{"formula": "InGaZnO4 (amorphous, low density, 5.24 g/cm³)", "case": "Ga atom (neighbours O at 1.82, 1.87, 1.88 and 1.89 Å; nearest metal Zn at 3.10 Å; 2.37 Å from the defect) at interstitial H (charge +1; as a hydroxyl; nearest metals Ga at 2.4 Å, Zn at 2.5 Å, Ga at 2.7 Å, Ga at 3.4 Å and Zn at 3.5 Å)", "xc": "HSE06 on r²SCAN geometries", "remark": "such values missed their lab check; a learned potential made the glass", "quadrupole coupling C_Q of ⁷¹Ga [MHz]": 12.1, "field-gradient asymmetry η": 0.70}